According to LDA, tetragonal In₂SnF₄ (space group I4/mmm) has a lowest photon energy hν with α ≥ 10 μm⁻¹ of 2.261 eV, a reflectance at 589 nm of 29.82 %, a refractive index at 589 nm of 3.384, a k at 589 nm of 0.261, a refractive index at 193 nm of 1.532 and a k at 193 nm of 1.221.

According to r2SCANh, rhombohedral AuVO₃ (space group R3̄) has a lowest photon energy hν with α ≥ 10 μm⁻¹ of 2.059 eV, a reflectance at 589 nm of 37.54 %, a refractive index at 589 nm of 4.078, a k at 589 nm of 0.577, a refractive index at 193 nm of 1.507 and a k at 193 nm of 1.423.

According to GGA-PBEsol, orthorhombic Ba₄O₂TeSe (space group Amm2) has a lowest photon energy hν with α ≥ 10 μm⁻¹ of 3.020 eV, a reflectance at 589 nm of 20.31 %, a refractive index at 589 nm of 2.639, a k at 589 nm of 0.056, a refractive index at 193 nm of 1.608 and a k at 193 nm of 1.363.

At the rev-vdW-DF2 level, Te2O2SeS (space group Pm) (+2% biaxial strain in the (001) plane) (remark: doubtful: it relaxed to a cell whose proportions differ from the given one's by over 8%) shows a lowest photon energy hν with α ≥ 10 μm⁻¹ of 1.743 eV, a reflectance at 589 nm of 46.22 %, a refractive index at 589 nm of 4.868, a k at 589 nm of 1.333, a refractive index at 193 nm of 1.022 and a k at 193 nm of 1.373.

At the GGA-PBEsol level, hexagonal AlB₂N₃ (space group P6₃mc) shows a lowest photon energy hν with α ≥ 10 μm⁻¹ of 5.221 eV, a reflectance at 589 nm of 15.28 %, a refractive index at 589 nm of 2.284, a k at 589 nm of 0.000, a refractive index at 193 nm of 2.887 and a k at 193 nm of 0.799.

According to GW (G0W0 from r2SCAN), pyrite-type GeN2 (space group Pa-3) (-3% uniaxial strain along [111], other dimensions held) has a lowest photon energy hν with α ≥ 10 μm⁻¹ of 5.455 eV, a reflectance at 589 nm of 17.12 %, a refractive index at 589 nm of 2.412, a k at 589 nm of 0.000, a refractive index at 193 nm of 2.973 and a k at 193 nm of 0.377.

At the r2SCAN+rVV10 level, cubic Ra₂LaOsO₆ (space group Fm3̄m) (+3% biaxial strain parallel to (001)) shows a lowest photon energy hν with α ≥ 10 μm⁻¹ of 3.125 eV, a reflectance at 589 nm of 17.30 %, a refractive index at 589 nm of 2.424, a k at 589 nm of 0.002, a refractive index at 193 nm of 2.634 and a k at 193 nm of 1.266.

Experiment gives SrTe (Fm-3m) at ambient pressure a refractive index of 2.408 (at 589 nm). According to r²SCAN, B2 strontium telluride (pressure: 2 GPa) has a lowest photon energy hν with α ≥ 10 μm⁻¹ of 2.194 eV, a reflectance at 589 nm of 28.54 %, a refractive index at 589 nm of 3.243, a k at 589 nm of 0.387, a refractive index at 193 nm of 1.708 and a k at 193 nm of 1.895.

At the r²SCAN level, orthorhombic lithium pertechnetate (space group Cmcm) shows a lowest photon energy hν with α ≥ 10 μm⁻¹ of 3.728 eV, a reflectance at 589 nm of 15.52 %, a refractive index at 589 nm of 2.300, a k at 589 nm of 0.000, a refractive index at 193 nm of 2.605 and a k at 193 nm of 0.954.

At the GGA-PBEsol level, rhombohedral Ba₂SrIn₃Si₃H₃ (space group R3) shows a lowest photon energy hν with α ≥ 10 μm⁻¹ of 1.122 eV, a reflectance at 589 nm of 50.70 %, a refractive index at 589 nm of 4.874, a k at 589 nm of 2.246, a refractive index at 193 nm of 0.832 and a k at 193 nm of 1.752.

According to GGA-PBEsol, tetragonal CuScS₂ (space group P4̄m2) (with the lattice vectors of CuInS₂) has a lowest photon energy hν with α ≥ 10 μm⁻¹ of 1.999 eV, a reflectance at 589 nm of 41.13 %, a refractive index at 589 nm of 4.408, a k at 589 nm of 0.839, a refractive index at 193 nm of 1.844 and a k at 193 nm of 1.529.

According to HSE06, tetragonal AgBGeO₄ (space group I4̄) has a lowest photon energy hν with α ≥ 10 μm⁻¹ of 6.173 eV, a reflectance at 589 nm of 6.741 %, a refractive index at 589 nm of 1.701, a k at 589 nm of 0.000, a refractive index at 193 nm of 1.936 and a k at 193 nm of 0.174.